DFT results

- fergusonite lanthanum orthoniobate in #15, W-on-Nb substitution: DD-RSH-CAM transition level ε(+1/0) measured from the VBM 4.64 eV, transition level ε(+1/0) measured down from the CBM 1.94 eV, transition level ε(0/−1) measured from the VBM 6.46 eV, transition level ε(0/−1) measured down from the CBM 0.13 eV
- B-ditantalum pentoxide in #15, Cl-on-O substitution, site 4e at 0 0.1 0.25: r2SCAN with HSE06 band edges (remark: further charges may be stable) transition level ε(+1/0) measured from the VBM 4.28 eV, transition level ε(+1/0) measured down from the CBM 0.41 eV
- SrCuScSe2S in #63, Se vacancy: r2SCAN with HSE06 band edges (remark: further charges may be stable) transition level ε(+2/+1) measured from the VBM 0.94 eV, transition level ε(+2/+1) measured down from the CBM 0.68 eV, transition level ε(+1/0) measured from the VBM 1.02 eV, transition level ε(+1/0) measured down from the CBM 0.59 eV
- strontium tin oxide in #74, Sb-on-Sn substitution: HSE06 (remark: further charges may be stable; The perfect crystal gains by a distortion that a defect or a carrier set off in another calculation, so it is probably unstable at 0 K, and these numbers are for the undistorted form) transition level ε(+1/0) measured from the VBM 3.45 eV, transition level ε(+1/0) measured down from the CBM 0.02 eV
- La2GeI2 in #166, vanadium-on-La substitution: HSE06 transition level ε(+1/0) measured from the VBM 0.21 eV, transition level ε(+1/0) measured down from the CBM 0.49 eV, transition level ε(0/−1) measured from the VBM 0.30 eV, transition level ε(0/−1) measured down from the CBM 0.40 eV
- aluminium orthovanadate in #12, Si-on-Al substitution: r2SCAN with HSE06 band edges (remark: further charges may be stable) transition level ε(+1/0) measured from the VBM 3.01 eV, transition level ε(+1/0) measured down from the CBM 0.86 eV
- triclinic CaGe2O5, Tb-on-Ca substitution: r2SCAN with HSE06 band edges (remark: 4f levels left out) transition level ε(+1/0) measured from the VBM 4.58 eV, transition level ε(+1/0) measured down from the CBM 0.04 eV
- Ca5Sn2As6 in #55, Sn-on-As antisite, site 4g at 0.13 0.8 0: r2SCAN+rVV10 with HSE06 band edges transition level ε(0/−1) measured from the VBM 0.01 eV, transition level ε(0/−1) measured down from the CBM 0.79 eV
- bismuth tellurium iodide in #11, I-on-Te antisite: HSE06 transition level ε(+1/−1) measured from the VBM 1.47 eV, transition level ε(+1/−1) measured down from the CBM 0.26 eV
- wolframite-type ScTaO4 in P2/c, interstitial H: r2SCAN with HSE06 band edges (remark: further charges may be stable) transition level ε(+1/−1) measured from the VBM 4.65 eV, transition level ε(+1/−1) measured down from the CBM 1.15 eV
- cubic scandium sesquioxide, pair made of the Sc vacancy and the H interstitial: PBE0 (remark: the host may rearrange around v_Sc–H_i(+1)) transition level ε(+1/0) measured from the VBM 1.85 eV
- 4H-SiC in P63mc, W on C's site, site 2b at 1/3 2/3 0.44: DD-RSH-CAM (remark: further charges may be stable) transition level ε(0/−1) measured from the VBM 3.13 eV, transition level ε(0/−1) measured down from the CBM 0.23 eV
- Ba2LaNbO6 in #12, La-on-Nb antisite: r2SCAN with HSE06 band edges (remark: further charges may be stable) transition level ε(−1/−2) measured from the VBM 1.33 eV, transition level ε(−1/−2) measured down from the CBM 3.25 eV
- monoclinic zirconium(IV) oxide in #14, pair made of an Y-on-Zr substitution and the O vacancy: r2SCAN (remark: at or just beyond a band edge in HSE06) transition level ε(−1/−2) measured from the VBM 4.41 eV
- strontium disulfide in #140, P-on-S substitution: r2SCAN with HSE06 band edges (remark: further charges may be stable) transition level ε(0/−1) measured from the VBM 0.76 eV, transition level ε(0/−1) measured down from the CBM 1.59 eV
- LiTlNd2Mo4O16 in #15, Zr-on-Nd substitution: DD-RSH-CAM (remark: further charges may be stable; 4f levels left out) transition level ε(+1/0) measured from the VBM 3.13 eV, transition level ε(+1/0) measured down from the CBM 1.62 eV
- LaBi3Te6 in #11, Pb-on-Bi substitution, site 2e at 0.6 0.25 0.15: HSE06 transition level ε(0/−1) measured from the VBM 0.00 eV, transition level ε(0/−1) measured down from the CBM 1.13 eV
- gallium mononitride, pair made of an Al-on-Ga substitution and a Zn-on-Ga substitution: HSE06 transition level ε(0/−1) measured from the VBM 0.32 eV, transition level ε(0/−1) measured down from the CBM 2.87 eV
- zirconium disulphide in #166, Co-on-Zr substitution: HSE06 transition level ε(+1/0) measured from the VBM 0.42 eV, transition level ε(+1/0) measured down from the CBM 1.22 eV, transition level ε(0/−1) measured from the VBM 0.53 eV, transition level ε(0/−1) measured down from the CBM 1.11 eV, transition level ε(−1/−2) measured from the VBM 0.82 eV, transition level ε(−1/−2) measured down from the CBM 0.81 eV
- Ag2GeS3 in #9, Ge vacancy: HSE06 (remark: further charges may be stable) transition level ε(0/−2) measured from the VBM 1.22 eV, transition level ε(0/−2) measured down from the CBM 0.32 eV
- monoclinic gallium sesquioxide, pair made of a Li-on-Ga substitution and a Li-on-Ga substitution: r2SCAN (remark: Li_Ga–Li_Ga(-4) may not be converged) transition level ε(−3/−4) measured from the VBM 2.09 eV
- C-type yttrium sesquioxide, Zr-on-Y substitution: r2SCAN transition level ε(+1/0) measured from the VBM 4.32 eV, transition level ε(0/−1) measured from the VBM 4.61 eV
- AgMg2InTe4 in #121, Zn-on-In substitution: r2SCAN+rVV10 with HSE06 band edges transition level ε(0/−1) measured from the VBM 0.15 eV, transition level ε(0/−1) measured down from the CBM 1.91 eV
- Cu2InAlTe4 in I-4, N on Te's site: DD-RSH-CAM transition level ε(0/−1) measured from the VBM 0.05 eV, transition level ε(0/−1) measured down from the CBM 1.85 eV
- YMo2SbO9 in #15, Cr-on-Mo substitution, site 8f at 0.25 0.19 0.7: HSE06 transition level ε(0/−1) measured from the VBM 2.69 eV, transition level ε(0/−1) measured down from the CBM 1.54 eV, transition level ε(−1/−2) measured from the VBM 3.26 eV, transition level ε(−1/−2) measured down from the CBM 0.97 eV
- MgGa2SiAs4 in #121, Mg vacancy: DD-RSH-CAM transition level ε(−1/−2) measured from the VBM 0.77 eV, transition level ε(−1/−2) measured down from the CBM 0.94 eV
- α-quartz silicon(IV) oxide in #154, pair made of a S-on-O substitution and the O vacancy: PBE0 transition level ε(0/−1) measured from the VBM 7.95 eV
- Mg2Ge3O8 in #12, O vacancy, site 8j at 0.11 0.23 0.87: r2SCAN with HSE06 band edges (remark: further charges may be stable) transition level ε(+2/0) measured from the VBM 3.25 eV, transition level ε(+2/0) measured down from the CBM 2.06 eV, transition level ε(0/−1) measured from the VBM 5.30 eV, transition level ε(0/−1) measured down from the CBM 0.02 eV
- lithium antimony hexafluoride in #148, S-on-F substitution: r2SCAN with HSE06 band edges (remark: further charges may be stable) transition level ε(0/−1) measured from the VBM 5.92 eV, transition level ε(0/−1) measured down from the CBM 1.84 eV
- V2O3(SeO3)2 in #14, vanadium self-interstitial: HSE06 (remark: further charges may be stable) transition level ε(+5/+4) measured from the VBM 0.06 eV, transition level ε(+5/+4) measured down from the CBM 3.24 eV, transition level ε(+4/+3) measured from the VBM 0.83 eV, transition level ε(+4/+3) measured down from the CBM 2.47 eV, transition level ε(+3/+2) measured from the VBM 1.42 eV, transition level ε(+3/+2) measured down from the CBM 1.89 eV
- LaMg3Bi3 in #148, Li-on-Mg substitution: DD-RSH-CAM transition level ε(0/−1) measured from the VBM 0.01 eV, transition level ε(0/−1) measured down from the CBM 0.92 eV
- Zn2VN3 in Cmc21, interstitial N: r2SCAN with HSE06 band edges transition level ε(+2/+1) measured from the VBM 0.54 eV, transition level ε(+2/+1) measured down from the CBM 1.81 eV, transition level ε(+1/0) measured from the VBM 1.43 eV, transition level ε(+1/0) measured down from the CBM 0.91 eV, transition level ε(0/−1) measured from the VBM 1.84 eV, transition level ε(0/−1) measured down from the CBM 0.50 eV